Simulation summary

crystal	case	method	remark	ground-state q_Bader(As) [e]	final-state Bader charge of As, including the core-hole charge [e]
bare (110) face of GaAs	surface As atom (bonded to 3 Ga, and to Si of the adsorbate; 0.4 Å below the adsorbate-free surface's top heavy atom) beside reacted SiH2Cl2 (split into ClH2Si (on As) and Cl (on Ga)), adsorbed at a surface density of 0.74 × 10¹⁴ per cm²	r²SCAN on r²SCAN+rVV10 geometries	other products may be lower	-0.91	-0.95